First-principles data

RbTlTi2O5 (space group C2/m)
functional: r²SCAN
bulk modulus: 67 GPa

Mg2CdTe3 (space group P4_2/mmc, tetragonal), (1 1 2) surface
functional: r2SCAN+rVV10
surface energy: 0.25 J/m2

Cu2BeSiTe4 (space group Pc)
functional: r²SCAN
volume: 25.1 Å³/atom

MgMo3F20 (space group C2/m, monoclinic)
functional: r2SCAN+U+rVV10
magnetic moment: 0.00 μB/atom

TiSi2P2SeS (space group Pnma, orthorhombic)
functional: r²SCAN
volume: 21.4 Å³/atom

LiInO2 (space group R-3m, rhombohedral)
functional: r²SCAN
bulk modulus: 106 GPa

PbMn15S16 (space group R-3m)
functional: HSE06
magnetic moment: 0.16 μB/atom

CuRhVO6 (space group P-42_1m, tetragonal), Vac_{O}[0], O-rich
functional: r²SCAN
formation energy: 0.56 eV